DFT results

With r2SCAN with semicore states, we obtain for a Zn atom (bonded to 5 O at 1.92 to 2.42 Å) in amorphous In-Zn mixed oxide with a molar In-to-Zn ratio of 1:5 (quenched structure 1, no defects) (remark: such values missed their lab check; a learned potential made the glass) a QCC C_Q for Zn-67 of 16.0 MHz.

With rev-vdW-DF2, we obtain for RuF2 adsorbed on Ru/Si-terminated CsCl-type RuSi(110) a Bader charge on the adsorbate (net) of -1.25 e, an adsorption-induced work function shift Δφ for a surface area of 0.97 nm² per adsorbate of 0.15 eV and a maximum harmonic vibrational wavenumber of the adsorbate of 495 cm⁻¹.

Calculations on molybdenum atom replacing tungsten next to a missing sulfur atom in a free-standing 2H-WS2 monolayer with r2SCAN+rVV10 + SOC (remark: such values missed their lab check) yield a charge-state transition level (0/-) referenced to the VBM of 1.40 eV, a charge-state transition level (0/-) under the CBM of 0.31 eV and an absolute (0/-1) transition level (vacuum level = 0) of -4.32 eV.

With r2SCAN+rVV10, we obtain for the etch step (*O)3Si(OH) + HF(g) + H2O(g) → (*O)3SiF + H2O(g) + H2O(g) (HF replacing OH, with H2O as the proton's relay) on amorphous SiO2 with 4.1 OH per nm² (at a site where one Si atom starts bonded to O at 1.60, O at 1.63, O at 1.64, O at 1.64 Å, 1.45 nm² cell) (remark: not checked against measurements; one patch of a glass that a learned potential made; one site of one small amorphous model; the surface is metastable, as it has a lower form) a coadsorption energy of the two molecules before reaction (negative = bound) of -1.45 eV, a net reaction energy including product desorption, relative to the separated reactants of -0.34 eV, a reaction energy to the adsorbed products, referenced to the separated reactants, excluding desorption of -1.32 eV and an energy required to desorb both product molecules into the gas phase of 0.99 eV.

With r2SCAN+rVV10, we obtain for a free-standing (-111) film of 6 cation layers cut from monoclinic (P21/c) ZrO2 (bare, doped with 1 Sr for Zr and 1 O vacancy per 44 Å² cell, dopants in the second cation layer) (remark: not checked against measurements) a solution energy relative to rock-salt SrO and monoclinic ZrO2 of 1.200 eV per Sr and a doping-induced shift of the dopant-side vacuum level relative to the far-side vacuum level of -0.17 eV.

Calculations on an O atom (bonded to 1 Ga and 3 Zn; 2.84 Å from the defect) at an O vacancy holding one H (charge -1; as H on metal; the missing O was bonded to 1 Ga and 3 Zn; nearest metals Zn at 2.0 Å, Ga at 2.0 Å, In at 2.1 Å, Zn at 2.8 Å and Ga at 2.9 Å) in a-InGaZnO4 (cooling rate 3 K/ps) with r2SCAN (remark: such values missed their lab check; a learned potential made the glass; metals trap two of the electrons, and in HSE06 such forms are almost never as stable as charge +1) yield a ¹⁷O C_Q of -2.16 MHz and a quadrupolar asymmetry parameter ηQ of 0.61.

Calculations on gaseous MoSCl3⁻ (triplet, anion of: trichlorosulfidomolybdenum) with ωB97M-V//ωB97X-D3(BJ) (remark: the singlet is spin-contaminated, so the true gap is probably about twice this) yield a singlet–triplet electronic energy gap (ES − ET) of 0.31 eV.

With transition-state theory on r2SCAN-D4//PBE0-D3(BJ), we obtain for the gas-phase reaction GeMe3(OtBu) → GeMe3(OH) + Me2C=CH2 (remark: not checked against measurements) a decadic logarithm of k∞ in s⁻¹ at a temperature of 200 °C of -10.7, a decadic logarithm of k∞ in s⁻¹ at a temperature of 300 °C of -6.4 and a decadic logarithm of k∞ in s⁻¹ at a temperature of 400 °C of -3.4.

With r2SCAN, we obtain for an O vacancy with added H and F near the interface of amorphous SiO2 on amorphous InGaZnO4 (a-SiO2 side of interface 1, d = 5.6 Å) (remark: one site in one model; not checked against measurements) a binding energy (positive if bound) relative to a free H atom and a free F atom (charge +2 before and after) of 8.21 eV, a binding energy (positive if bound) relative to a free H atom and a free F atom (charge 0 before and after) of 7.94 eV, a binding energy (positive if bound) relative to a free H atom and a free F atom (Fermi level at the VBM of amorphous InGaZnO4) of 8.21 eV, a binding energy (positive if bound) relative to a free H atom and a free F atom (Fermi level at mid-gap of amorphous InGaZnO4) of 8.21 eV and a binding energy (positive if bound) relative to a free H atom and a free F atom (Fermi level at the CBM of amorphous InGaZnO4) of 8.21 eV.

Calculations on V(O) in hafnium zirconate (HfZrO4) in Pc (polar orthorhombic phase, Hf and Zr in alternate (001) planes, charge -2, on the O site with 2 Hf at 2.13 to 2.25 Å and 2 Zr at 2.13 to 2.26 Å, atom: Zr with 6 O at 2.09 to 2.51 Å, 2.0 Å from the defect) with r2SCAN (remark: the vacancy's electrons may be shared out unevenly) yield a QTAIM atomic charge of Zr in the ground state of 2.03 e and a Δq_Bader(Zr) relative to the pristine bulk of -0.64 e.

Calculations on the aqueous cleavage of the Al-N bond of [Al(OH)3-NH2]⁻ (a cluster model of AlN in an alkali) by F⁻ (with 3 extra explicit water molecules and 1 M etchant, route where the new group first attaches to the metal) with ωB97M-V/SMD//B3LYP-D4 (remark: this method missed its lab check; continuum solvation is poor at so high a charge; includes the metal's uptake of water; the metal may hold too few waters) yield an electronic energy of the entrance-channel complex relative to the separated-reactant asymptote of -97.0 kJ/mol, an Eel(TS1, Al-F formation) − Eel(separated reactants) of -57.4 kJ/mol, an electronic energy of the intermediate (bond intact, new non-water ligand on the metal) relative to separated reactants of -87.4 kJ/mol, an electronic energy change from the isolated reactants to transition state 2 (Al-N bond dissociation) of -66.4 kJ/mol and an Eel(product complex) − Eel(separated reactants) of -97.6 kJ/mol.

Calculations on WF6 on clean CoSi2(111) with a Si-Co-Si trilayer termination (coverage 0.91 per nm², reacted: split into WF5 (on Co and Si) and F (on Si), 1 W-F bond opened) with r2SCAN+rVV10 (remark: not checked against measurements; other products may be lower) yield a reactive chemisorption energy, gas-phase reference (negative = exothermic) of -1.99 eV.